| formula | space group | case | experiment | theory | result |
|---|---|---|---|---|---|
| cubic BaTiO3 | Pm-3m | at 12 GPa | BaTiO3 (Pm-3m) at ambient pressure: band gap = 3.41 eV (thermal gap from high-temperature equilibrium conductivity (above 600 C), conductivity minimum vs PO2) | DFT-PBEsol | theoretical smallest direct gap 1.928 eV |
| AgSeO₃ | P2₁/m | cell parameters taken from AgTeO₃ | - | GW (G0W0@PBEsol) | theoretical smallest direct gap 1.373 eV |
| C₁₀H₆Ga₂F₄N₄ | C2/m | uniaxial [001] strain of +3%, laterally clamped | - | HISS | theoretical smallest direct gap 5.514 eV |
| Rb2Li2HfTe4 | C2/m | - | - | DFT-HSE06 | theoretical smallest direct gap 1.150 eV |
| C₂H₂N₂S₂ | Pbca | 1.5 GPa | - | r2SCAN+D3(BJ) | theoretical smallest direct gap 2.946 eV |
| CsHSb₂MoO₉ | P2₁/c | cell parameters taken from CsHP₂MoO₉ | - | DFT-HSE06 | theoretical smallest direct gap 3.928 eV |
| Sr3PbO4 | Pm-3m | - | - | DFT-HSE06 | theoretical smallest direct gap 2.171 eV; hole mass (harmonic mean over directions) 0.178 m_e |
| Y2S3 | Ia-3 | - | Y2S3 (monoclinic, P21/m): band gap = 2.58 eV | DFT-r2SCAN | theoretical smallest direct gap 2.609 eV |
| C₈H₈N₂S₂ | C2/c | 3 GPa | - | revPBE0 | theoretical smallest direct gap 2.741 eV |
| C6H2F4O2 | P21/c | +1% biaxial strain in the (010) plane | - | DFT (LDA) | theoretical smallest direct gap 3.236 eV |
| calcium cadmium telluride Ca₂CdTe₃ | Immm | - | - | RS-DDH | theoretical smallest direct gap 1.906 eV |
| Mg2PN3 | Cmc21 | - | - | DFT-HSE06 | theoretical smallest direct gap 5.845 eV; hole mass (harmonic mean over directions) 1.097 m_e |
| SrLuAgSSe2 | Cmcm | - | - | DFT-PBEsol | theoretical smallest direct gap 1.726 eV |
| YNbSe4 | I41/a | at 4 GPa | - | HSE12s | theoretical smallest direct gap 1.018 eV |
| BaMg₂Si₂O₇ | C2/c | (001) plane strained biaxially by +1.5% | - | DSH | theoretical smallest direct gap 8.731 eV |
| strontium magnesium zinc fluoride SrMgZnF₆ | P312 | +1% (0001) biaxial strain, out-of-plane dimension fixed | - | AM05 | theoretical smallest direct gap 5.428 eV |